Computed values

| formula | symmetry | theory | result |
|---|---|---|---|
| ScHfRhPt | F-43m | r2SCAN meta-GGA | free-carrier plasma frequency 6.58 eV; √⟨v_F²⟩ 6.58 ×10⁵ m/s; interconnect figure of merit ρλ 7.69 ×10⁻¹⁶ Ω m² |
| AuGeSiP3 | Cm | r2SCAN meta-GGA | elastic tensor component C44 52.5 GPa; elastic tensor component C55 55.5 GPa; elastic tensor component C66 31.1 GPa; elastic tensor component C15 4.1 GPa; elastic tensor component C25 -13.1 GPa; elastic tensor component C35 16.8 GPa |